Calculated properties

With r2SCAN, we obtain for Ga5As3Se3 [Cm, No. 8] a modulus of elasticity in shear of 34 GPa and a tensile modulus of 84 GPa. Calculations on Ag3Au2 [P-1] with r2SCAN yield a modulus of elasticity in shear of 29 GPa and a tensile modulus of 82 GPa. With r2SCAN, we obtain for PdTl2 [I4/mcm] a modulus of elasticity in shear of 18 GPa and a tensile modulus of 49 GPa. With r2SCAN+rVV10, we obtain for Tl2CdSiTe4 [I-42m, No. 121] a modulus of elasticity in shear of 13 GPa and a tensile modulus of 34 GPa. Calculations on Cu2InBS4 [I-4, No. 82] with r2SCAN yield a modulus of elasticity in shear of 39 GPa and a tensile modulus of 103 GPa. With r2SCAN, we obtain for HfTiCN [R3m, No. 160] a modulus of elasticity in shear of 195 GPa and a tensile modulus of 470 GPa. Calculations on Ba2IrGa [R3m, No. 160] with r2SCAN+rVV10 yield a modulus of elasticity in shear of 4 GPa and a tensile modulus of 12 GPa. Calculations on LaCu2In2 [C2/m, No. 12] with r2SCAN+rVV10 yield a modulus of elasticity in shear of 23 GPa and a tensile modulus of 62 GPa. With r2SCAN, we obtain for CeGeSi [I4_1md, No. 109] a modulus of elasticity in shear of 22 GPa and a tensile modulus of 59 GPa. With r2SCAN, we obtain for MgNi2Sn2 [P-3m1] a modulus of elasticity in shear of 57 GPa and a tensile modulus of 145 GPa. Calculations on LaPdSiH [P-6m2, No. 187] with r2SCAN yield a modulus of elasticity in shear of 48 GPa and a tensile modulus of 125 GPa. With r2SCAN, we obtain for ThHfN2 [R-3m, No. 166] a modulus of elasticity in shear of 144 GPa and a tensile modulus of 354 GPa. With r2SCAN, we obtain for BiMg2O4 [C2/m, No. 12] a modulus of elasticity in shear of 56 GPa and a tensile modulus of 145 GPa. With r2SCAN, we obtain for ilmenite NaBiO3 [R-3] a modulus of elasticity in shear of 32 GPa and a tensile modulus of 82 GPa. Calculations on ThNi2B2 [I4/mmm, No. 139] with r2SCAN yield a modulus of elasticity in shear of 70 GPa and a tensile modulus of 184 GPa. With r2SCAN+U, we obtain for CuMnVO4 [Cmcm, No. 63] a modulus of elasticity in shear of 42 GPa and a tensile modulus of 114 GPa. With r2SCAN, we obtain for Sc2S [P4/nmm, No. 129] a modulus of elasticity in shear of 50 GPa and a tensile modulus of 124 GPa. Calculations on Sr2LuPt7P3 [I-4m2, No. 119] with r2SCAN yield a modulus of elasticity in shear of 58 GPa and a tensile modulus of 155 GPa. Calculations on Li5Cu2Ni3O10 [P-1, No. 2] with r2SCAN yield a modulus of elasticity in shear of 86 GPa and a tensile modulus of 214 GPa. With r2SCAN, we obtain for Sc2Mg3Ag3 [P4/mmm, No. 123] a modulus of elasticity in shear of 31 GPa and a tensile modulus of 80 GPa. Calculations on ThB2O5 [C2/c, No. 15] with r2SCAN yield a modulus of elasticity in shear of 38 GPa and a tensile modulus of 97 GPa. Calculations on Ni19Ge12 [C2, No. 5] with r2SCAN yield a modulus of elasticity in shear of 62 GPa and a tensile modulus of 166 GPa. With r2SCAN, we obtain for Tb2CoGa8 [P4/mmm] a modulus of elasticity in shear of 56 GPa and a tensile modulus of 138 GPa. With r2SCAN+U, we obtain for Li2Mn3(BO3)3 [P-1, No. 2] a modulus of elasticity in shear of 34 GPa and a tensile modulus of 89 GPa. With r2SCAN, we obtain for TaNi6In [P4/mmm, No. 123] a modulus of elasticity in shear of 100 GPa and a tensile modulus of 258 GPa. With r2SCAN, we obtain for Mg4VO5 [I4/m, No. 87] a modulus of elasticity in shear of 128 GPa and a tensile modulus of 308 GPa. With r2SCAN, we obtain for Nb2NiAs [P2_1/m, No. 11] a modulus of elasticity in shear of 94 GPa and a tensile modulus of 246 GPa. Calculations on CuAuS [Cmcm, No. 63] with r2SCAN yield a modulus of elasticity in shear of 11 GPa and a tensile modulus of 32 GPa. With r2SCAN+rVV10, we obtain for SrRhAl4 [Pmma, No. 51] a modulus of elasticity in shear of 48 GPa and a tensile modulus of 116 GPa. Calculations on SiTeSe [P2_1/c, No. 14] with r2SCAN+D4 yield a modulus of elasticity in shear of 7 GPa and a tensile modulus of 17 GPa. With r2SCAN, we obtain for scheelite-type potassium pertechnetate a modulus of elasticity in shear of 13 GPa and a tensile modulus of 33 GPa. With r2SCAN+U, we obtain for Ni2Mn3O8 [C2/m] a modulus of elasticity in shear of 81 GPa and a tensile modulus of 207 GPa.